crystal & symmetry & system & experiment & method & remark & VBM depth below vacuum [eV] \\
\hline
orthorhombic ordered Sn0.5Ge0.5O2 (010) surface & Cmmm & 13.3 Å film & - & PBE+D3 & - & 7.42 \\
orthorhombic AlGaInSb3 (010) surface & Imm2 & 8.9 Å film & - & HSE06@PBE & - & 4.89 \\
alpha-LiFeO2-type lithium indium oxide (110) surface & - & 6.1 Å film & - & rVV10 & - & 5.65 \\
In6Te3Se2S & - & sheet & - & PBE0@PBE & doubtful & 6.35 \\
trigonal CdMgTe3Zn (11-20) surface & P3m1 & 9.1 Å film & - & WC & - & 5.53 \\
MgO & Fm-3m & (001) surface, 4.2 Å film & MgO (Fm-3m): ionisation energy = 9.1 eV (UPS) & r²SCAN & - & 5.49 \\
hexagonal-diamond germanium (10-10) surface & P63/mmc & 3.5 Å film, hydrogen-capped & - & HSE & - & 5.25 \\
monoclinic ordered Ga0.5Al0.5N (010) surface & Cm & 4.7 Å film & - & GGA-PBEsol & - & 5.53 \\
trigonal ordered Mg0.5Cd0.5Te (11-20) surface & P3m1 & 4.6 Å film & - & GGA-PBE & - & 5.80 \\
tetragonal ClCsITl (110) surface & P4mm & 7.0 Å film & - & GGA-PBEsol & - & 4.95 \\
trigonal MoSSe & P-3m1 & free-standing 2D crystal, 5 layers & - & optB88-vdW & doubtful & 5.57 \\
rhombohedral GaInSSe & R3m & free-standing 2D crystal, 3 layers & - & HSE06@PBE & doubtful & 6.11 \\
rhombohedral KS2Y (11-20) surface & R-3m & 6.1 Å film & - & r²SCAN & - & 4.46 \\
Ta2O5 & Cmmm & (110) surface, 11.1 Å film & - & GGA-PBEsol & - & 6.55 \\
cubic rubidium borohydride (001) surface & F-43m & 17.4 Å film & - & PBE+D3 & - & 6.55 \\
trigonal MoO8TeZr & P3m1 & free-standing 2D crystal, 2 layers & - & HSE06@PBE & doubtful & 10.41 \\
zinc blende tin carbide (110) surface & - & 5.3 Å film, hydrogen-capped & - & PBE+D3 & - & 4.69 \\
SnGeSTe & R3m & (11-20) surface, 8.3 Å film & - & GGA-PBE & - & 4.65 \\
CuAgBr2 & R3m & (11-20) surface, 6.1 Å film & - & PBE+D3(BJ) & - & 5.46 \\
rhombohedral ordered AlP0.5As0.5 (11-20) surface & R3m & 9.9 Å film & - & DFT-LDA & - & 5.66 \\
rhombohedral BrIPb & R3m & free-standing 2D crystal, 1 layer & - & rev-vdW-DF2 & doubtful & 6.71 \\
monoclinic Cd2Se3TeZn2 (010) surface & Cm & 4.2 Å film & - & r²SCAN & - & 6.05 \\
potassium iodide & - & (001)-oriented slab, about 11 Å thick & - & GGA-PBE & - & 5.70 \\
Si3GeSn2 & Imm2 & (100) surface, 8.2 Å film, hydrogen-capped & - & r²SCAN & - & 4.65 \\
trigonal Al3As2Sb (11-20) surface & P3m1 & 4.1 Å film & - & HSE06@PBE & - & 5.82 \\
rhombohedral AsB2Sb (11-20) surface & R3m & 7.1 Å film & - & HSE & - & 5.41 \\
Pb8Se5S3 & - & sheet & - & revTPSS & - & 4.43 \\
orthorhombic ordered W0.5Mo0.5S2 & Pmmn & free-standing 2D crystal, 1 layer & - & r2SCAN+rVV10 & - & 6.06 \\
Te & P3121 & (0001) surface, 6.0 Å film & Te (P3121): ionisation energy = 4.9 eV (photoemission threshold) & r²SCAN & - & 5.85 \\
WTiO4 & P21/c & (001) surface, 9.8 Å film & - & GGA-PBEsol & - & 4.80 \\
2H-SSeW & - & free-standing 2D crystal, 2 layers & - & PBE+D3(BJ) & doubtful & 5.65 \\
rhombohedral CdInO4Sc (11-20) surface & R3m & 8.5 Å film & - & DFT-LDA & - & 5.76 \\